{"formula": "amorphous ternary oxide containing indium and zinc in a mole ratio of 1 to 5", "case": "O atom (bonded to 1 In and 3 Zn; 3.60 Å from the defect) at interstitial H (charge +1; as a hydroxyl; nearest metals Zn at 2.2 Å, Zn at 2.4 Å, Zn at 2.4 Å, Zn at 2.7 Å and In at 2.7 Å)", "xc": "r²SCAN", "remark": "such values missed their lab check; a learned potential made the glass; includes a lasting rearrangement of the glass; the sign means little, as η is near 1", "¹⁷O QCC (C_Q) [MHz]": 2.34, "EFG tensor asymmetry": 0.93}
{"formula": "alpha-quartz SiO2", "sg": "P3221", "case": "P on Si's site next to P on Si's site, net spin 0 μB at charge +2 and 1 μB at charge +1", "xc": "HSE06", "remark": "one charge is never the lowest (negative U); the pair isn't bound at some charges", "(2+/+) defect level above the top of the valence band [eV]": 4.76, "(2+/+) defect level below the bottom of the conduction band [eV]": 3.06}
{"formula": "β-phase Si₃N₄(0001) with surface group densities of 6.0 nm⁻² (NH₂) and 6.0 nm⁻² (NH)", "case": "reaction N-SiH2(NEt2)* + NH2 → N-SiH(NH2)(NEt2)* + H (ligand's substitution by a radical; following N-H* + SiH2(NEt2)2 → N-SiH2(NEt2)* + HNEt2; the grafted Si is bonded to one NH of the surface), surface cell area 1.50 nm²", "xc": "r2SCAN+rVV10", "remark": "not checked against measurements", "E(separated products) − E(separated reactants) [eV]": -0.69, "reaction energy excluding product desorption (separated reactants to adsorbed products) [eV]": -0.87, "desorption energy of the gaseous product [eV]": 0.17}
{"formula": "TiN(111) with a full NH adlayer extending the nitrogen sublattice", "case": "O atom (bonded to 2 O, and to Ti of the surface) of intact adsorbed O3, at a coverage of 1.08/nm²", "xc": "r2SCAN+rVV10", "remark": "an idealized termination; at best metastable, as a reacted form is lower; a bond of the surface opens", "length of the O–O bond [Å]": 1.45, "adsorbate–substrate bond distance d(O–Ti) [Å]": 2.01, "height along the surface normal, measured from the adsorbate-free slab's topmost heavy atom [Å]": 2.8}